Simulation summary

KHS (Cmcm), (100) surface, 4.6 Å film by mTASK → ionization energy 5.0 eV
tetragonal FeNiPt2 (P4/mmm, No. 123), substitutional Ir impurity at the Ni site, 1-in-8 replacement by PBEsol+DMFT → largest screened d-shell local moment in the paramagnetic phase 2.803 μB, largest instantaneous d-electron local moment 2.969 μB
Zn2SnGeAs4 (I-4) by DFT (PBEsol) → E_form -0.1 eV per atom
YScPd2 (Immm) by DFT (PBEsol) → incompressibility 110 GPa
tetragonal AuCu4 (110) surface (I4/mmm, No. 139), 3.8 Å thick film by DFT (PBEsol) → surface energy σ 1.6 J m-2; vs observed: Cu0.8Au0.2 (alloy): mean surface energy 1.16 J/m² (1123 K)
tetragonal GaHfV (100) surface (P4/nmm, No. 129), 3.7 Å thick film by HISS → calculated bandgap 0.0 eV
triclinic ordered GaP0.875As0.125 (P1, No. 1), neutral antisite As on the P sublattice (site 4 of 7), vs. pure elements, 32 atoms/cell by HSE06 hybrid DFT (remark: doubtful: it includes the strain energy of another functional's geometry) → energy of formation 0.2 eV
NbW3CN3 (Cm) by r²SCAN-L → density of states within about 0.4 eV of the Fermi energy 0.376 states/eV per atom
tetragonal IN3Rb2 (100) surface (P4/mbm, No. 127), 15.5 Å thick film by r2SCAN meta-GGA → ionization energy 5.5 eV
Ba5Ta4O15 (P-3m1), Na substituting for Ba (site 1 of 3), 1 in 5 by PBEsol+SOC (remark: doubtful) → total magnetic moment per cell 0.532 μB, largest local magnetic moment (spin contribution) 0.040 μB
hexagonal CaLa3Te4 (P63/mmc, No. 194) by PET-OMAD-S (machine-learned potential) → VRH shear modulus G 14.59 GPa, Young's modulus (Voigt–Reuss–Hill average) 39.78 GPa, c11 57.50 GPa, c12 43.83 GPa, c13 41.25 GPa, c33 68.86 GPa
MnP-type PtSi, substitutional Nb impurity at the Si site, 1-in-16 replacement by AM05 (remark: doubtful: it includes the strain energy of another functional's geometry) → ΔE_sub 1.9 eV
V2MoSi (Ama2) by DFT (PBEsol) → E_form -0.5 eV per atom
Ca2CuO3 (Immm), Zn substituting for Cu, 1 in 5 by r2SCAN meta-GGA → density of states within about 0.4 eV of the Fermi energy 0.128 states/eV per atom
Se8TaZr3, neutral vacant Se site (site 3 of 4) in a sheet, vs. pure elements, 36 atoms/cell by DFT (PBEsol) → energy of formation 2.6 eV
rhombohedral Mg3Rh4V (10-10) surface (R-3m, No. 166), 5.0 Å thick film by HSE06 hybrid DFT (remark: doubtful: it includes the strain energy of another functional's geometry) → surface energy σ 2.0 J m-2
tetragonal ordered Hf0.2Zr0.8Zn (P4/mmm, No. 123), substitutional Mo impurity at the Hf site, 1-in-4 replacement by r2SCAN meta-GGA → length of lattice vector a 3.310 Å, lattice parameter c 16.46 Å, mean dopant-site bond length (CN = 8) 2.770 Å, lattice volume change on a per-atom basis -0.928 %
Al4In2PSb5 (Aem2) by AM05 (remark: doubtful: it includes the strain energy of another functional's geometry) → E_form -0.1 eV per atom
orthorhombic LaO2Te2Y (Aea2, No. 41) by r2SCAN meta-GGA → theoretical density 6.403 g/cc, mean nearest-neighbour (NN) spacing 2.492 Å, length of lattice vector a 6.228 Å, unit cell dimension b 6.248 Å, lattice parameter c 13.73 Å, mean La–neighbor distance (4 nearest neighbors) 2.441 Å
tetragonal PSnSr4 (101) surface (P4/mmm, No. 123), 13.1 Å thick film by r2SCAN meta-GGA → density of states within about 0.2 eV of the Fermi energy 0.537 states/eV per atom
Fe3Pt4Ni2 (C2/m), (001) surface, 7.6 Å film by HSE06 hybrid DFT → calculated bandgap 0.0 eV
Zn3In2Ge3N8 (Cmm2), neutral Ge interstitial, 32-atom cell by r2SCAN meta-GGA → density of states within about 0.4 eV of the Fermi energy 0.124 states/eV per atom
monoclinic CaP4 (010) surface (P21/c, No. 14), 5.2 Å thick film by PET-OMAD-S+D3(BJ) (machine-learned potential) → surface energy σ 1.0 J m-2
monoclinic ordered Hg0.6Zn0.4Te (C2, No. 5), substitutional Cd impurity at the Hg site (site 2 of 2), 1-in-9 replacement by HSE06 hybrid DFT → calculated largest Eg near the Fermi energy 0.833 eV, calculated highest occupied to lowest unoccupied eigenvalue gap 0.833 eV